DFT results

r2SCAN predicts that NbAlSrO5 (space group C2/c) has an E_hull of 21 meV atom⁻¹, an E_coh per atom of 6.47 eV per atom and a mass density of 4.49 g/cm3. r2SCAN predicts that AlAg2Sr (space group R-3m) has a principal EFG component Vzz at the Al site of 2.53 ×10²¹ V/m², an EFG asymmetry (Al) of 0.00, a magnitude of CQ(Al) of 8.95 MHz and a highest Al NQR frequency of 2.69 MHz. r2SCAN gives Ir7Tb4Ge6 (space group Im-3m) an unscreened Drude plasma frequency ħω_p of 2.47 eV, a first (lowest) plasmon energy of 17.37 eV, an absorptance averaged over the solar spectrum in the opaque limit of 53 %, a visible light transmittance of a 10 nm film of 16 % and an interband ε2 averaged over 800–2500 nm of 13. r2SCAN predicts that ZnCoHf2 (space group P4/mmm) has an interband contribution to ε2 at 3 eV of 14 and an interband contribution to ε2 at 5 eV of 9.3. r2SCAN+rVV10 gives LiBrCl4 (space group P-1) an atomic volume of 24.8 Å^3/atom. r2SCAN gives GaZr2N (space group R3m) a second-order elastic constant C11 of 284 GPa, a second-order elastic constant C12 of 80.0 GPa, a second-order elastic constant C13 of 94.3 GPa, a second-order elastic constant C33 of 264 GPa, a second-order elastic constant C44 of 97.8 GPa and a second-order elastic constant C14 of -6.6 GPa. r2SCAN+U predicts that Sr2CuO2Cl2 (strontium copper oxychloride) (space group I4/mmm) has an average QTAIM atomic volume of Sr of 16.6 Å^3, an average QTAIM atomic volume of Cu of 9.8 Å^3, an average QTAIM atomic volume of O of 12.6 Å^3 and an average QTAIM atomic volume of Cl of 27.8 Å^3. r2SCAN gives Nb6PdAu (space group Pm-3) a mean Bader effective charge QB of Nb of 0.56 e, a mean Bader effective charge QB of Pd of -1.54 e and a mean Bader effective charge QB of Au of -1.82 e. r2SCAN+rVV10 gives the 119Sn Mössbauer resonance in Sn2AgKBr6 (space group P1) a mean isomer shift δ with respect to CaSnO3 or SnO2 of 3.77 mm/s. r2SCAN gives NaAuO2 (space group Cmcm) a magnitude of CQ(O) of 9.23 MHz and a highest O NQR frequency of 2.74 MHz. r2SCAN gives InAg2BSe4 (space group I-4) a band gap pressure coefficient of 51.8 meV/GPa, a calculated hydrostatic deformation potential of the gap (dE_g/dlnV) of -3.21 eV, a calculated logarithmic volume derivative of the minimum direct bandgap of -3.03 eV and an inverse volume compressibility of 62.0 GPa. r2SCAN gives Ag2RuSc2 (space group I4/mmm) a Sc 3d PDOS per atom integrated over occupied states of 1.8, a DOS-weighted average of E − EF over occupied Sc 3d states of -2.02 eV, a Ru 4d PDOS per atom integrated over occupied states of 7.5, a DOS-weighted average of E − EF over occupied Ru 4d states of -2.13 eV, an Ag 4d PDOS per atom integrated over occupied states of 9.8 and a DOS-weighted average of E − EF over occupied Ag 4d states of -5.23 eV. r2SCAN+rVV10 predicts that Sn2AlZnAs4 (space group I-42m) has an enthalpy of formation of -0.21 eV per atom. r2SCAN gives CuPt5Ni6 (space group Immm) a Ni-projected spin moment magnitude from a calculation with spin-orbit coupling of 0.89 Bohr magnetons, a Pt-projected spin moment magnitude from a calculation with spin-orbit coupling of 0.35 Bohr magnetons and a net spin magnetic moment including spin–orbit interaction of 6.65 μB per formula unit. r2SCAN+U+rVV10 gives LiMn3Br8 (space group R-3m) an average QTAIM atomic volume of Li of 3.7 Å^3, an average QTAIM atomic volume of Mn of 11.6 Å^3 and an average QTAIM atomic volume of Br of 33.9 Å^3. r2SCAN gives WC-type chromium monocarbide a magnetic moment of 0.00 Bohr magnetons per atom.